Ni2AgIn2 in P3m1, trigonal by r²SCAN → density of states within about 0.2 eV of the Fermi level 0.560 states/eV per atom, shear modulus (Hill average) 35.96 GPa, Young's modulus (Hill average) 97.41 GPa, elastic constant C11 163.5 GPa, elastic constant C12 100.0 GPa, elastic constant C13 69.17 GPa
FeCu7 in I4/mmm, on the lattice of FePd7 by PBEsol+SOC → density of states within about 0.2 eV of the Fermi level 0.704 states/eV per atom, largest spin moment on one atom 3.003 μB, largest orbital moment on one atom, in size 0.109 μB